First-principles data

CoPdP (space group P4/nmm), (1 0 0)-oriented surface, 7.1 Å thick film by PBEsol → workfunction 4.91 eV
CaNbRh2, film with its surfaces parallel to the (110) planes, with a thickness of about 9 Å, orientation given in the ordered crystal's own axes by LDA → workfunction 3.88 eV
GdPdSb2 (space group P4/nmm), (1 0 0)-oriented surface, 8.8 Å thick film by r2SCAN → workfunction 3.98 eV
VCrFeSi (space group F-43m), (1 1 0)-oriented surface, 8.0 Å thick film by PBEsol → workfunction 4.78 eV
CrRh3 (space group Pm-3m), (3 1 1)-oriented surface, 6.8 Å thick film by PBEsol → workfunction 4.65 eV
Cr2Mn, film with its surfaces parallel to the (0001) planes, around 12 Å thick, {111} surface in the parent cubic setting, substitutional V on the outermost Cr sites by HSE06 → workfunction 3.39 eV
La2BiTe (space group R-3m), (11-20)-oriented surface, 6.9 Å thick film by r²SCAN+D4 → workfunction 3.10 eV
Mn2FePdNi2 (space group P4mm), (1 1 0)-oriented surface, 7.7 Å thick film by r²SCAN+rVV10 → workfunction 4.56 eV